First-principles data

According to HSE06, orthorhombic TbAgTe2 (P2_12_12_1, orthorhombic) (remark: 4f levels left out) has a theoretical band gap of 1.2 eV.